## Mg_Al in the topmost plane of θ-CuAl₂(001) (Al termination)
r2SCAN+rVV10 on rescaled rev-vdW-DF2 geometries results
remark: the same calculation in rev-vdW-DF2 missed its lab check on pure metals; run without spin, though it may be magnetic
substitution energy (Mg taken from solid Mg, Al returned to solid Al): -0.28 eV
segregation energy (from the like site 4.7 Å deep, negative if this site is favored): -0.38 eV

## amorphous TiO₂ surface bearing 4.1 OH groups per nm², reaction SiMe3(NMe2) → SiMe3* + NMe2* (SiMe3(NMe2) = (dimethylamino)trimethylsilane), 1.46 nm² cell, gas at 10 Pa
transition-state theory on rev-vdW-DF2//r2SCAN+rVV10 results
remark: this method missed its lab check on sticking probabilities; one patch of a glass that a learned potential made; the product can fall back, so it assumes a further step that takes 1 s; with estimated vibrations
log10 of the net rate per site in s⁻¹, ignoring competing reactions (150 °C): -3.4
log10 of the net rate per site in s⁻¹, ignoring competing reactions (250 °C): -5.4
log10 of the net rate per site in s⁻¹, ignoring competing reactions (350 °C): -6.9
log10 of the net rate per site in s⁻¹, ignoring competing reactions (450 °C): -8.0

## amorphous hydrogenated silicon carbonitride (a-SiCN:H) containing 39 at.% hydrogen (Si₃₆N₂₂C₂₈H₅₄ model), reaction Si-N + H2 → Si-H + H-N of one molecule with one Si-N bond, at one 1.79 Å bond picked for a low transition state, with the attacked Si bonded to 1 N and 3 C, and the leaving N to 3 Si at angles of 106° and 115° to the bond
PBE0-D3(BJ) on r2SCAN+rVV10 geometries results
remark: the glass is a bond-switching model
computed gap of the cell at Γ (before the molecule comes): 5.49 eV
computed gap of the cell at Γ (with the molecule beside it, before it reacts): 5.57 eV
computed gap of the cell at Γ (in the product): 5.42 eV

## amorphous In-Ga-Zn oxide (In:Ga:Zn = 1:1:2), O atom (bonded to 1 In and 3 Zn; 2.89 Å from the defect) at interstitial H (charge -1; as H on metal; nearest metals Zn at 1.6 Å, Zn at 1.9 Å, Zn at 2.6 Å, Ga at 2.8 Å and Zn at 3.2 Å)
LAK on r2SCAN geometries results
remark: such values missed their lab check; a learned potential made the glass; usually not the lowest form at this charge; the sign means little, as η is near 1
quadrupole coupling C_Q of ¹⁷O: 2.62 MHz